DFT results

Crystal  Space group  Functional  Remark  Energy of mixing from ZrCr2 and VCr2 in the Fd-3m structure [meV/atom]
ZrVCr4  F-43m  WC  doubtful: it includes the strain energy of another functional's geometry  21.5